First-principles data

Q: What does PBEsol give for perovskite BaTiO3:Cd (1 Cd_Ba per 8 f.u.) (stress-free, space group Amm2) (remark: not checked against measurements; functionals give different space groups)?
A: The softest optical mode frequency at Γ (40 atoms per cell, LO-TO splitting not included) is 30 cm-1 and the highest zone-centre optical phonon frequency in the 40-atom cell without LO-TO splitting is 779 cm-1.